According to HSE06 on r2SCAN geometries, an O atom (bonded to 2 Ga and 1 Zn; 3.33 Å from the defect) at an O vacancy holding one H (charge +1; as H on metal; the missing O was bonded to 1 In, 1 Ga and 1 Zn; nearest metals In at 2.1 Å, Zn at 2.4 Å, Ga at 3.3 Å, In at 3.5 Å and Zn at 3.7 Å) in amorphous InGaZnO₄ with a low mass density of 5.24 g cm⁻³ (remark: such values missed their lab check; a learned potential made the glass; includes a lasting rearrangement of the glass) has a ¹⁷O quadrupole coupling constant (C_Q) of 5.39 MHz. At the HSE06 level, O_{N}–Hᵢ in sinoite (N₂OSi₂) (charge -1, spin 1/2, about C1 symmetry, nucleus: H with 1 Si at 1.47 Å, part of the defect, 2.75 Å from the atom with the most spin) (remark: this charge is never the stable one) shows a ¹H A-tensor principal component of least magnitude of 56.0 MHz, a ¹H principal hyperfine coupling constant (intermediate in magnitude) of 62.5 MHz and a largest-magnitude principal value of the ¹H hyperfine tensor of 71.3 MHz. At the RPBE//r2SCAN+rVV10 level, the etch reaction 1/2 In2O3(s) + 3 HCl(g) + en(g) → InCl3(en)(g) + 1.5 H2O(g) (en = ethylenediamine) of bulk In2O3 (Ia-3) (remark: only r2SCAN+rVV10 has a lab check's verdict; the last uptake includes an O atom's return to its site) shows an energy of the overall reaction per atom removed of -2.41 eV. At the PBEsol level, an interstitial H solute at the [001] Σ5 (210) symmetric tilt grain boundary in L1₂-structured Al₃Sc (one solute atom per 1.12 nm²) (remark: not checked against measurements) shows an E_seg at the most stable site, relative to a bulk Al₃Sc interstitial site (negative = bound) of -0.46 eV. At the scalar-relativistic PBE0 level, an isolated Rh⁰–Re⁰ atom pair (lowest electronic state found, relative to the separate atoms) (remark: not checked against measurements; lacks spin-orbit coupling, which matters here) shows an interatomic potential at 1.1 Å of 140.0 eV, an interatomic potential at 1.2 Å of 83.81 eV, an interatomic potential at 1.3 Å of 49.25 eV, an interatomic potential at 1.4 Å of 28.11 eV, an interatomic potential at 1.5 Å of 15.31 eV and an interatomic potential at 1.6 Å of 7.693 eV. According to rev-vdW-DF2, SiHI2 adsorbed on Si-terminated MnP-type RhSi(011) (axes b < a < c) (remark: some starts fell apart, so it may be short-lived) has a shortest Si-Rh distance (adsorbate Si, surface Rh) of 2.30 Å, a shortest H-Rh distance (adsorbate H, surface Rh) of 1.91 Å, a shortest I-Si distance (adsorbate I, surface Si) of 2.79 Å, a maximum I-Si bond length within the adsorbate of 2.65 Å and an intra-adsorbate Si–H bond length of 1.60 Å. At the RPBE ΔSCF on r2SCAN+rVV10 geometries level, a C atom (bonded to H and 2 C; one of 2 alike) of gaseous bis(acetylacetonato)nickel (Ni(acac)2) (isolated molecule) (remark: its lab check passed, but lacked some of these elements) shows a binding energy Eb of the carbon 1s level with respect to the vacuum level on a scale anchored to one measured peak of 289.29 eV and a C 1s core-level shift with respect to C bound to 4 H atoms in gaseous CH₄ of -1.55 eV. According to HSE06, Au_{Ga} in 3C-GaP (net spin 1 μB at charge -1 and 0 μB at charge -2) has a mass-weighted atomic displacement between the relaxed -1 and -2 charge states of 2.06 amu^½ Å and a peak atomic displacement for the -1/-2 charge-state pair of 0.08 Å.